{"compound": "CaMg2Au4", "space_group": "Immm", "method": "r2SCAN meta-GGA", "Ca 3d partial density of states at the Fermi level per eV per Ca atom": 0.32, "Au 5d partial density of states at the Fermi level per eV per Au atom": 0.039}
{"compound": "ScCoGe", "space_group": "Pnma", "method": "r2SCAN meta-GGA", "ΔEf [eV/atom]": -0.7}
{"compound": "ScTa2Fe3", "space_group": "P4/mmm", "method": "r2SCAN meta-GGA", "number of 3d electrons per scandium atom in filled states": 1.9, "occupied Sc 3d band center relative to the Fermi level [eV]": -1.81, "number of 5d electrons per tantalum atom in filled states": 4.1, "occupied Ta 5d band center relative to the Fermi level [eV]": -2.84, "number of 3d electrons per iron atom in filled states": 6.9, "occupied Fe 3d band center relative to the Fermi level [eV]": -1.92}
{"compound": "Cs2KZn2F7", "space_group": "I4/mmm", "method": "r2SCAN meta-GGA", "ΔEf [eV/atom]": -2.8}
{"compound": "SrAu2Sb2", "space_group": "P21/m", "method": "r2SCAN+rVV10", "L* value": 74, "a* coordinate in CIELAB color space": 0.00, "color parameter b*": 0.00, "chroma (C*ab)": 0.00}
{"compound": "ScNi3", "space_group": "Pm-3m", "method": "r2SCAN + SOC", "mL(Ni) with spins along the a direction [Bohr magnetons]": 0.019}
{"compound": "BaB2S4", "space_group": "P2_1/c", "method": "r2SCAN shifted to the HSE06 gap", "direct optical absorption onset E_onset at 1 μm⁻¹ [eV]": 4.03, "calculated absorption onset relative to the band gap [eV]": 0.37, "direct optical absorption onset E_onset at 10 μm⁻¹ [eV]": 4.62, "coefficient of direct absorption for 589 nm light [per μm]": 0.00, "ideal solar cell efficiency η (thickness L = 0.5 μm, direct absorption) [%]": 0.2}
{"compound": "Sn3TeSe2", "space_group": "P-3m1", "method": "r2SCAN+rVV10", "ΔEf [eV/atom]": -0.4}
{"compound": "Ca6Au2N", "space_group": "P2_1/c", "method": "r2SCAN meta-GGA", "D(EF) [per eV per atom]": 0.44}
{"compound": "Ti2Zn3Al3", "space_group": "Pmmm", "method": "r2SCAN meta-GGA", "elastic stiffness C44 [GPa]": 93.0, "elastic stiffness C55 [GPa]": 92.0, "elastic stiffness C66 [GPa]": 97.1}
{"compound": "antiperovskite Sr3PbO", "space_group": "Pm-3m", "method": "r2SCAN+rVV10", "density of states at the Fermi level with spin-orbit coupling [per eV per atom]": 0.004}
{"compound": "LaYBiO2", "space_group": "I4mm", "method": "r2SCAN meta-GGA", "unscreened free-electron (Drude) plasma energy [eV]": 4.44, "lowest bare plasma energy over all polarisations [eV]": 0.22, "first (lowest) plasmon energy [eV]": 2.11, "width of the transparent region above the plasmon frequency [eV]": 0.31, "solar-weighted absorptance of an optically thick sample [%]": 50, "luminous transmittance T_lum for a 10 nm thin film [%]": 90}